DFT results

Task: estimate the r²SCAN+D3(BJ) result for a 2D slab of Hf₅S₇Se₃ in Cm (2 layers).
Answer: cleavage energy 0.3 J/m²